DFT results

- N2 as a molecular interstitial in a low-density model of amorphous InGaZnO4 at 5.53 g/cm³, total charge 0, nitrogen present as molecular N2, not bound to any metal atom: r²SCAN (remark: a learned potential made the glass) length of the N-N bond 1.096 Å, highest harmonic frequency from a partial Hessian of the defect atoms only 2375 1/cm, average Bader charge of those N atoms -0.04 e